First-principles data

formula	space group	system	method	result
Y7SbS5	Cmcm	121Sb Mössbauer spectrum	r2SCAN	Sb Mössbauer isomer shift with respect to InSb 1.68 mm/s; e²qQ for Sb 6.19 mm/s; V_zz(Sb) -14.1 ×10²¹ V/m²; Sb-site field-gradient asymmetry parameter 0.66
trigonal CrNiSb2	P-3m1, No. 164	121Sb Mössbauer spectrum	r2SCAN	Sb Mössbauer isomer shift with respect to InSb 0.51 mm/s; e²qQ for Sb -3.75 mm/s; V_zz(Sb) 8.55 ×10²¹ V/m²; Sb-site field-gradient asymmetry parameter 0.00
orthorhombic YScCmSbO7	Imma, No. 74	121Sb Mössbauer spectrum	r2SCAN	Sb Mössbauer isomer shift with respect to InSb 8.14 mm/s; e²qQ for Sb -4.96 mm/s; V_zz(Sb) 11.3 ×10²¹ V/m²; Sb-site field-gradient asymmetry parameter 0.31
monoclinic Sr2CrSbO6	P21/c, No. 14	121Sb Mössbauer spectrum	r2SCAN	Sb Mössbauer isomer shift with respect to InSb 8.82 mm/s; e²qQ for Sb -0.30 mm/s
monoclinic Pd2SbTe2	C2/m, No. 12	121Sb Mössbauer spectrum	r2SCAN	Sb Mössbauer isomer shift with respect to InSb -1.09 mm/s; e²qQ for Sb 9.49 mm/s; V_zz(Sb) -21.7 ×10²¹ V/m²; Sb-site field-gradient asymmetry parameter 0.76
tetragonal La2Rh5Cu2Sb	P4/mbm, No. 127	121Sb Mössbauer spectrum	r2SCAN	Sb Mössbauer isomer shift with respect to InSb 1.89 mm/s; e²qQ for Sb -2.34 mm/s; V_zz(Sb) 5.34 ×10²¹ V/m²; Sb-site field-gradient asymmetry parameter 0.00
rhombohedral Sn4BiSb2	R-3m, No. 166	121Sb Mössbauer spectrum	r²SCAN+rVV10	Sb Mössbauer isomer shift with respect to InSb -1.02 mm/s; e²qQ for Sb -0.10 mm/s
tetragonal lanthanum antimonide	P4/mmm, No. 123	121Sb Mössbauer spectrum	r²SCAN+rVV10	Sb Mössbauer isomer shift with respect to InSb 0.32 mm/s; e²qQ for Sb -11.81 mm/s; V_zz(Sb) 26.9 ×10²¹ V/m²; Sb-site field-gradient asymmetry parameter 0.00
rhombohedral KLi2SbCl6	R-3, No. 148	121Sb Mössbauer spectrum	r²SCAN+rVV10	Sb Mössbauer isomer shift with respect to InSb -10.93 mm/s; e²qQ for Sb -0.43 mm/s; V_zz(Sb) 0.97 ×10²¹ V/m²; Sb-site field-gradient asymmetry parameter 0.00
cubic CrMnFeSb	F-43m, No. 216	121Sb Mössbauer spectrum	r2SCAN	Sb Mössbauer isomer shift with respect to InSb 3.11 mm/s; e²qQ for Sb 0.00 mm/s
hexagonal Zr5Sb3As	P63/mcm, No. 193	121Sb Mössbauer spectrum	r2SCAN	Sb Mössbauer isomer shift with respect to InSb 1.85 mm/s; e²qQ for Sb -4.51 mm/s; V_zz(Sb) 10.3 ×10²¹ V/m²; Sb-site field-gradient asymmetry parameter 0.13
trigonal YbMg2Sb2	P-3m1, No. 164	121Sb Mössbauer spectrum	r²SCAN+rVV10	Sb Mössbauer isomer shift with respect to InSb 1.67 mm/s; e²qQ for Sb -0.44 mm/s; V_zz(Sb) 1.01 ×10²¹ V/m²; Sb-site field-gradient asymmetry parameter 0.00
monoclinic Pt5Sb2	C2/c, No. 15	121Sb Mössbauer spectrum	r2SCAN	Sb Mössbauer isomer shift with respect to InSb 1.17 mm/s; e²qQ for Sb 3.07 mm/s; V_zz(Sb) -7.00 ×10²¹ V/m²; Sb-site field-gradient asymmetry parameter 0.27
orthorhombic Cs2Au3Sb4	Fmmm, No. 69	121Sb Mössbauer spectrum	r²SCAN+rVV10	Sb Mössbauer isomer shift with respect to InSb -1.10 mm/s; e²qQ for Sb -5.89 mm/s; V_zz(Sb) 13.4 ×10²¹ V/m²; Sb-site field-gradient asymmetry parameter 0.33
tetragonal Ca4SbAsO	I4mm, No. 107	121Sb Mössbauer spectrum	r2SCAN	Sb Mössbauer isomer shift with respect to InSb 1.82 mm/s; e²qQ for Sb 0.77 mm/s; V_zz(Sb) -1.75 ×10²¹ V/m²; Sb-site field-gradient asymmetry parameter 0.00
tetragonal CrSb2F	I4/mmm, No. 139	121Sb Mössbauer spectrum	r2SCAN	Sb Mössbauer isomer shift with respect to InSb -2.24 mm/s; e²qQ for Sb 2.92 mm/s; V_zz(Sb) -6.65 ×10²¹ V/m²; Sb-site field-gradient asymmetry parameter 0.00
cubic Zr4Sb3	I-43d, No. 220	121Sb Mössbauer spectrum	r2SCAN	Sb Mössbauer isomer shift with respect to InSb 1.99 mm/s; e²qQ for Sb -2.45 mm/s; V_zz(Sb) 5.60 ×10²¹ V/m²; Sb-site field-gradient asymmetry parameter 0.00
monoclinic BaPt2SnSb	P21/m, No. 11	121Sb Mössbauer spectrum	r2SCAN	Sb Mössbauer isomer shift with respect to InSb -0.24 mm/s; e²qQ for Sb 8.24 mm/s; V_zz(Sb) -18.8 ×10²¹ V/m²; Sb-site field-gradient asymmetry parameter 0.32
tetragonal Sr2CoSbO6	I4/mmm, No. 139	121Sb Mössbauer spectrum	r2SCAN	Sb Mössbauer isomer shift with respect to InSb 8.27 mm/s; e²qQ for Sb -3.25 mm/s; V_zz(Sb) 7.41 ×10²¹ V/m²; Sb-site field-gradient asymmetry parameter 0.00
tetragonal SmSbTe	P4/nmm, No. 129	121Sb Mössbauer spectrum	r²SCAN+rVV10	Sb Mössbauer isomer shift with respect to InSb -1.06 mm/s; e²qQ for Sb 19.25 mm/s; V_zz(Sb) -43.9 ×10²¹ V/m²; Sb-site field-gradient asymmetry parameter 0.00
orthorhombic BaNi5Sb2	Immm, No. 71	121Sb Mössbauer spectrum	r2SCAN	Sb Mössbauer isomer shift with respect to InSb 1.78 mm/s; e²qQ for Sb 5.62 mm/s; V_zz(Sb) -12.8 ×10²¹ V/m²; Sb-site field-gradient asymmetry parameter 0.30
Zr2CSb	P63/mmc	121Sb Mössbauer spectrum	r2SCAN	Sb Mössbauer isomer shift with respect to InSb 0.30 mm/s; e²qQ for Sb 9.16 mm/s; V_zz(Sb) -20.9 ×10²¹ V/m²; Sb-site field-gradient asymmetry parameter 0.00
monoclinic Ba5Sb2O2	C2/m, No. 12	121Sb Mössbauer spectrum	r²SCAN+rVV10	Sb Mössbauer isomer shift with respect to InSb 1.02 mm/s; e²qQ for Sb -0.87 mm/s; V_zz(Sb) 1.99 ×10²¹ V/m²; Sb-site field-gradient asymmetry parameter 0.29
Cs2SbHCl6	Cm	121Sb Mössbauer spectrum	r²SCAN+rVV10	Sb Mössbauer isomer shift with respect to InSb -8.70 mm/s; e²qQ for Sb 4.37 mm/s; V_zz(Sb) -9.97 ×10²¹ V/m²; Sb-site field-gradient asymmetry parameter 0.58